[HSE03] orthorhombic GeMoSi (No. 43): electronic density of states near the Fermi level (within about 0.2 eV) = 0.121 states/eV per atom
[DFT-r2SCAN] hexagonal GeNaSb (No. 186) (remark: without LO-TO splitting): highest-frequency Γ mode without LO–TO splitting = 226 cm⁻¹
[DFT-HSE06] LaW2Al4 (I4/mmm): wavenumber of the lowest-lying optical phonon at the Brillouin zone centre (negative if imaginary) = 97.23 cm⁻¹
[r2SCAN+D3(BJ)] orthorhombic GeSi3Sr2 (No. 25): average volume per atom = 23.5 Å3/atom
[rVV10] orthorhombic O2S6SiSn6 (No. 44): theoretical E_gap = 0.85 eV
[MACE-MPA-0 (machine-learned potential)] monoclinic Ga6InP4Sb3 (No. 8): θD from elastic constants = 280.1 K
[DFT-HSE06] ZnPbP2 (P-4m2), on the lattice of ZnSnP2: theoretical E_gap = 0.38 eV
[rVV10] orthorhombic Au3F2S (No. 71), +1.6% uniaxial strain along [100]: electronic density of states near the Fermi level (within about 0.2 eV) = 0.279 states/eV per atom, energy relative to the unstrained structure = 0.795 meV/atom, uniaxial stress (tension positive) = 0.955 GPa